HfCo2Be [Fm-3m]
functional: r²SCAN
largest local moment: 0.79 μB
net magnetization: 0.00 T
abs(P(E_F)): 0.00 %
energy of the lowest non-ferromagnetic order relative to the ferromagnetic state: -7 meV per magnetic atom

Ni3Cu3Te [C2/m]
functional: r²SCAN
remark: the magnetic order is undecided
largest local moment: 0.64 μB
net magnetization: 0.00 T
abs(P(E_F)): 0.00 %
energy of the lowest non-ferromagnetic order relative to the ferromagnetic state: -1 meV per magnetic atom